Simulation summary

Formula & System & Method & pre-kick average length of its Si-Si surface bonds [angstrom] & pre-kick Si-I bond length in the group [angstrom] & Summed Bader atomic charges of the moiety before the momentum kick [e] \\
\hline
H-terminated Si(100)-(2×1) (initially one H per dimer atom) with 3.4 H atoms per nm² replaced by I & recoil ejection of SiI from the surface, surface-normal impulse toward the vacuum on all of SiI, linked to the slab by 3 Si–Si bonds, its Si located 2.27 Å below the uppermost atom, 1.18 nm² cell at 0 K & r2SCAN meta-GGA & 2.37 & 2.47 & -0.14 \\